Calculated properties

Ca4Ga3Rh (Pmm2) was studied in GGA-PBEsol, where its density of states within about 0.2 eV of the Fermi level equals 0.564 states/eV per atom.